We ran r²SCAN+D3(BJ) on Al₄S₂SeTe [P3m1, #156] (at 6 GPa) and found that its electron effective mass is 0.60 m₀.
We ran r²SCAN+D3(BJ) on Sn₇ZnO₈ (tin zinc oxide) [Pmm2, #25] (-1.5% biaxial strain in the (001) plane) and found that its electron effective mass is 0.43 m₀.
When GeO₈Si₃ [C2/m, #12] (at 4 GPa) is calculated with PBE+D3(BJ), the electron effective mass is 0.46 m₀.
We ran PBEsol on CsInMoS4 [F-43m] and found that its electron effective mass is 0.89 m₀.
When Al2TaNbS8 [C2] (+3% biaxial strain in the (001) plane) is calculated with RPBE, the electron effective mass is 0.74 m₀.
When N₂O₃Ti₃ [Cmc2₁, #36] is calculated with LDA, the electron effective mass is 1.22 m₀.
When GeO₈Si₂Ti [Immm, #71] (-1% biaxial strain in the (100) plane) is calculated with PBEsol, the electron effective mass is 0.98 m₀.
When GeHfO₆Sr₂ [Fm3̄m, #225] is calculated with revPBE, the electron effective mass is 0.37 m₀.
We ran PBE on HfTiI₈ (hafnium titanium iodide) [C2, #5] (remark: doubtful) and found that its electron effective mass is 3.84 m₀.
We ran PBEsol on MgZnO₂ (magnesium zinc oxide) [C2/m, #12] (+3% biaxial strain in the (001) plane, other dimensions held) and found that its electron effective mass is 0.24 m₀.
We ran r²SCAN+rVV10 on GaAl2P3 [Imm2] (remark: doubtful) and found that its electron effective mass is 0.33 m₀.
When ScAlGa₂O₆ (scandium aluminum gallium oxide) [R3, #146] is calculated with LDA (VWN), the electron effective mass is 0.38 m₀.
When Zn4SnSiO8 [I-4] (on the lattice of Zn4GeSiO8) is calculated with PBEsol, the electron effective mass is 0.26 m₀.
When K2NaYF6 [Fm-3m] is calculated with revPBE, the electron effective mass is 0.59 m₀.
When cubic perovskite O₃SnSr (at 7.5 GPa) is calculated with WC, the electron effective mass is 0.20 m₀.
We ran PBEsol on Ba₂F₁₂GePb [C2/m, #12] (-3% uniaxial strain along [010]) and found that its electron effective mass is 1.21 m₀.
We ran WC on a 2D sheet of CrI₂ (chromium iodide) (remark: doubtful) and found that its electron effective mass is 1.06 m₀.
When Ba5As3H [P63/mcm] is calculated with PBEsol (remark: doubtful), the electron effective mass is 0.27 m₀.
When GeSiO4 [F-43m] (on the lattice of SnSiO4) is calculated with PBE, the electron effective mass is 0.34 m₀.
We ran PBEsol on Li₂CdSnS₄ (lithium cadmium tin sulfide) [Pmn2₁, #31] (+3.6% biaxial strain in the (001) plane) and found that its electron effective mass is 0.24 m₀.
We ran PBE on YAlO₃ (yttrium aluminum oxide) [R32, #155] and found that its electron effective mass is 0.48 m₀.
We ran r²SCAN+rVV10 on LiInSe2 [Pna21] (-3% biaxial strain in the (010) plane, other dimensions held) and found that its electron effective mass is 0.25 m₀.
We ran r2SCAN on Pb₂ZnO₃ (lead zinc oxide) [C2/m, #12] (on the lattice of Sn2ZnO3) and found that its electron effective mass is 0.35 m₀.
We ran LDA on CdSn₃O₄ (cadmium tin oxide) [P4mm, #99] and found that its electron effective mass is 0.94 m₀.
When CsGeIBr2 [P4/mmm] is calculated with r²SCAN+D3(BJ), the electron effective mass is 0.09 m₀.
We ran PBE on c-O₂Zr and found that its electron effective mass is 0.81 m₀.
When CdMgTe2 [P3m1] is calculated with r2SCAN, the electron effective mass is 0.14 m₀.
We ran PBEsol on AgCu₂Br₃ (silver copper bromide) [I4̄m2, #119] and found that its electron effective mass is 0.10 m₀.
When In₃GaSe₄ (indium gallium selenide) [P3m1, #156] (-1% uniaxial strain along [11-20]) is calculated with PBE+D3(BJ), the electron effective mass is 0.08 m₀.
We ran PBE on Bi₂Ge₂Te₅ [Cm, #8] (+2% biaxial strain in the (100) plane) (remark: doubtful: the gap is so narrow that the bands may be inverted) and found that its electron effective mass is 0.15 m₀.
When ScInN₂ (scandium indium nitride) [C2/m, #12] (+1% biaxial strain in the (001) plane, other dimensions held) is calculated with LDA, the electron effective mass is 0.44 m₀.
When GeO₄Zr [P2₁, #4] is calculated with PBE, the electron effective mass is 0.57 m₀.